DFT results

When orthorhombic ordered Hf1.5Ti1.5Si2 in Amm2 is calculated with LDA (remark: doubtful: it includes the strain energy of another functional's geometry), the energy of mixing ΔE_mix (reference states: Hf3Si2 and Ti3Si2, both in space group P4/mbm) is 30.71 meV atom⁻¹.